Computed values

aqueous conversion of [Sr(C6H5O7)(H2O)5]⁻ (dodecahedral, singlet, ligand bound by 1 alcohol OH and 2 carboxyl O, protonated at coordinated alcohol O) to [Sr(C6H5O7)(H2O)6]⁻ (square antiprismatic, singlet, ligand bound by 2 carboxyl O, protonated at alcohol O), balanced by liquid water; ligand, in any protonation state: citrate by r²SCAN-D4/SMD//B3LYP-D4 with no outer waters (remark: not checked against measurements) -> ΔG°(25 °C) 9.5 kJ mol⁻¹
excess La atom in non-crystalline AlN, net charge +1, mean of per-cell minimum-energy sites by DFT-r2SCAN (remark: this method missed its lab check; a learned potential made the glass) -> distance from La to its nearest neighbor 2.34 Å
O adsorbed on clean Al(110), coverage 2.2 nm⁻², reaction 1/2 O2(g) → O(surface), 0.90 nm² surface cell by RPBE//r²SCAN+rVV10 (remark: r2SCAN+rVV10 missed its lab check) -> cumulative average reaction energy up to this coverage, starting from zero -3.67 eV, avg. reaction energy, initial coverage 1.1 nm⁻², final coverage as stated -3.76 eV
amorphous In-Zn-O with In:Zn = 2:1, O atom (neighbours In at 2.08 Å (which has 6 O), In at 2.10 Å (5 O), In at 2.14 Å (5 O); 2.88 Å from the defect) at an O vacancy (charge 0; the missing O was bonded to 3 In; nearest metals In at 1.6 Å, In at 2.0 Å, In at 2.3 Å, In at 3.6 Å and In at 3.6 Å) by HSE06 ΔSCF on r²SCAN geometries (remark: not checked against measurements; a learned potential made the glass; it may ionize in a larger cell) -> O 1s core-level binding energy shift relative to the O average in the defect-free film -0.20 eV
gas-phase dissociative electron attachment e⁻ + Cu(allyl) → Cu⁻ + allyl by r²SCAN-D4//ωB97X-D3(BJ) (remark: not checked against measurements) -> thermochemical threshold at 0 K 0.55 eV
titanium(III) nitride (Fm-3m), Fe interstitial defect (Fe<sub>i</sub>) by RPBE on r²SCAN geometries (remark: not checked against measurements) -> Fe defect formation energy (reference: elemental bulk Fe) 6.27 eV
low-density a-InGaZnO<sub>4</sub> (ρ = 5.53 g/cm³), O atom (bonded to 1 In, 1 Ga and 1 Zn; 3.97 Å from the defect) at interstitial H (charge -1; as a hydroxyl; nearest metals Ga at 2.3 Å, Zn at 2.6 Å, In at 2.8 Å, In at 2.8 Å and Zn at 2.9 Å) by DFT-r2SCAN (remark: not checked against measurements; a learned potential made the glass; it may ionize in a larger cell; metals trap two of the electrons, and in HSE06 such forms are almost never as stable as charge +1; includes a lasting rearrangement of the glass; without the cell's charged background, about 0.2 eV higher per unit of positive charge; with the core hole its sign may differ) -> initial-state chemical shift of the O 1s binding energy from its mean in the defect-free film -0.46 eV, initial-state ΔBE(O 1s) vs. the same atom without the defect 0.02 eV
vacancy–substitutional complex V_Te–Hf_Mo in a freestanding 2H-MoTe<sub>2</sub> sheet by r²SCAN+rVV10 + spin-orbit coupling (remark: such values missed their lab check) -> (2−/1−) thermodynamic transition level above the valence band edge 1.03 eV, (2−/1−) thermodynamic transition level below the conduction band edge 0.00 eV, (-1/-2) transition level referenced to vacuum -3.91 eV
an isolated pair of neutral Si and Co atoms, lowest electronic state found, relative to the separate atoms by scalar-relativistic Hartree-Fock (remark: not checked against measurements) -> interatomic potential at 1.8 Å 2.099 eV, interatomic potential at 2 Å 0.351 eV
CsCl-type MgRh (Pm-3m), r2SCAN structure by HSE06 + Boltzmann transport with a constant mean free path (remark: the same calculation in r2SCAN missed its lab check) -> initial slope dρ_H/dB of the ordinary Hall resistivity at 295 K (negative if electron-like) 0.961 ×10⁻¹⁰ m³/C
α-cristobalite SiO2(101) with 4.9 OCH3 per nm², recoil ejection of O(CH3) from the surface, kick along the outward normal to the group O(CH3) as a whole, which has 1 O-Si bond to the surface and whose O lies 1.83 Å below the highest atom, 1.63 nm² cell at 0 K, one trajectory after a recoil of 7.224 eV by r²SCAN molecular dynamics -> outward normal displacement Δz of O(CH<sub>3</sub>) at 7.94 fs 0.500 Å, outward normal displacement Δz of O(CH<sub>3</sub>) at 18.71 fs 1.05 Å, outward normal displacement Δz of O(CH<sub>3</sub>) at 32.19 fs 1.52 Å, outward normal displacement Δz of O(CH<sub>3</sub>) at 54.69 fs 2.01 Å, outward normal displacement Δz of O(CH<sub>3</sub>) at 89.19 fs 2.52 Å, outward normal displacement Δz of O(CH<sub>3</sub>) at 132.69 fs 3.02 Å
bare Ru(0001) slab, reaction [C6H5N]H* + SiH(NMe2)3 → [C6H5N]SiH(NMe2)2* + HNMe2 (SiH(NMe2)3 = tris(dimethylamino)silane) at a full inhibitor layer of aniline (bound by aniline → C6H6N* + ½ H2; 1.9 per nm²), 1.57 nm² supercell by rev-vdW-DF2//r²SCAN+rVV10 (remark: not checked against measurements) -> TS energy relative to separated reactants 0.39 eV, activation barrier from the adsorbed state 1.18 eV
dissociative ionization of gas-phase SiFBr by electron impact to give SiBr⁺ + F + 2e⁻ by PBE0-D3(BJ)//ωB97X-D3(BJ) (remark: not checked against measurements) -> thermochemical threshold at 0 K 13.45 eV
slab model of the tetragonal HfO<sub>2</sub> (110) surface (P42/nmc, free-standing, 6 cation layers), clean slab with symmetry constraints, indexed to a 3.6 × 3.6 × 5.2 Å bulk cell by HSE06 on r²SCAN+rVV10 geometries (remark: not checked against measurements; keeps its phase only while its symmetry is held; the k-mesh can miss a band edge) -> bulk-referenced electron affinity (average of the two surfaces) 2.80 eV
the first transition state in the aqueous cleavage of the Si-O bond of SiF3-OSi(OH)3 (a cluster model of SiO2) by NH3, 3 further explicit waters, etchant at 1 mol/L, associative path; at this point: Si-N forms by B3LYP-D4/C-PCM -> Si–O distance to the leaving group 1.578 Å, modulus of the imaginary frequency ω<sub>i</sub> 139 cm⁻¹, Si-N distance (forming bond) 3.003 Å, angle between the incoming and leaving groups at the reaction center 81 deg
polar orthorhombic (Pca21) Hf0.5Zr0.5O2 with Al on 6.25% of the cation sites, Ga on 6.25% of the cation sites and compensating vacancies on 3.12% of the O sites, stress-free, one quasi-random Hf14Zr14Al2Ga2O62 cell, uniform polarization reversal with oxygen crossing the cation planes, through Pbcm by r²SCAN+rVV10 (remark: this method missed its lab check; the polar phase is strongly distorted; includes an atom's hop to another site; real films switch at far lower fields) -> intrinsic E<sub>c</sub> from the steepest slope of the path (forward) 23.7 MV/cm, intrinsic coercive field from the maximum slope of the switching path, backward 13.5 MV/cm